Q: What does r2SCAN+D4 give for SbSCl9 (C2/m)?
A: The volumetric mass density is 2.45 g cm⁻³ and the energy above the convex hull of competing phases is -45 meV/atom.

Task: estimate the HSE06 result for BiCd2I7 (R-3, no. 148).
Answer: calculated E_g (direct) 3.04 eV

Q: What does r2SCAN give for Na2TlGa (F-43m, no. 216)?
A: The calculated energy band gap is 0.00 eV.

Q: What does HSE06 give for LiMoF4 (Cmmm, no. 65)?
A: The calculated E_g (direct) is 3.75 eV and the volumetric mass density is 4.10 g cm⁻³.

Task: estimate the r2SCAN result for Mg2VPt3 (P4/mmm, no. 123).
Answer: shear elastic modulus 81.1 GPa

Task: estimate the PBE result for TaW (Pnma).
Answer: E_f -0.07 eV atom⁻¹

Q: What does r2SCAN give for Ba2PdTeO6 (Fm-3m, no. 225)?
A: The volumetric mass density is 7.06 g cm⁻³ and the atomisation energy per atom is 4.65 eV atom⁻¹.

Q: What does r2SCAN+U+rVV10 give for Fe3Br5F (P31m)?
A: The E_f is -1.07 eV atom⁻¹.